Calculated properties

Sc₃RuAg₂, (110)-oriented film, film thickness ~9 Å, plane indexed on the ordered lattice, Cd replacing the outermost Ag atoms by HSE12 -> theoretical band gap Eg 0.00 eV
ordered TiSi₀.₅Ge₁.₅ [C222] by HSE12 -> N(E) within ~0.4 eV of EF 0.261 states/eV per atom
ordered Ba₀.₅Ca₀.₅CuSi [P-3m1], neutral Si-on-Cu antisite defect, 24-site supercell by DFT (PBEsol) -> N(E) within ~0.4 eV of EF 0.523 states/eV per atom
In₃GeO₆ [Cmc2₁], Sn replacing In (5-fold site), 1/12 substitution by r2SCAN+SOC -> N(E) within ~0.4 eV of EF 0.085 states/eV per atom
BaAg4As2 [P42/mnm], Se substituting for As, 1 in 8 by r2SCAN meta-GGA -> ΔE_sub -0.81 eV
MoRu₅Co [P3m1], Cu replacing Ru (site 4 of 10), doped with 10% copper by HSE06 hybrid DFT (remark: doubtful: the cells may be in different spin or electronic states, so their differences needn't come from the stated change) -> spin polarisation of the electronic states near the Fermi level -3.58 %, net magnetic moment of the simulation cell (spin only) 4.225 Bohr magnetons
La₃ScO₆ [Amm2], (010) slab, t_film = 9.3 Å by r2SCAN meta-GGA -> E_vac − E_CBM 1.51 eV
Ti₃In₂Se₆ [C2/m], (010) slab, t_film = 10.6 Å by HSE06 hybrid DFT -> N(E) within ~0.2 eV of EF 0.384 states/eV per atom
AuAgS₄ [P2/c] by DD-r2SCANH -> theoretical largest energy gap near the Fermi level 0.927 eV, theoretical electronic gap between occupied and empty levels 0.927 eV
ZrNbNO₃ [P2₁] by MACE-MPA-0 (machine-learned potential) -> bulk modulus B 176 GPa
Sn2Si3 [Cm] by SOGGA -> N(E) within ~0.4 eV of EF 0.106 states/eV per atom
Zr₃Al₂ [P4₂/mnm], (100) slab, t_film = 7.6 Å by r2SCAN meta-GGA -> γ_surf 2.01 J/m^2